Task: estimate the r2SCAN result for La2GeMoO8 in I-4 (biaxially strained by +0.8% in the (001) plane).
Answer: min. optical phonon freq. at Γ (imag. as negative) 82.03 cm⁻¹, average ε_∞ 4.279, direction-averaged n(0) 2.069 and birefringence n_∥ − n_⊥ relative to the optic axis -0.049

Task: estimate the HSE06 result for Co2MoTa3 in Fmm2.
Answer: E_form 0.02 eV atom⁻¹

Task: estimate the LDA result for 3R-MoSe2 in R3m.
Answer: min. optical phonon freq. at Γ (imag. as negative) 168.6 cm⁻¹

Q: What does HSE06 give for In4AlN5 in R3m (-3% uniaxial strain along [1-100])?
A: The calculated band gap is 0.89 eV.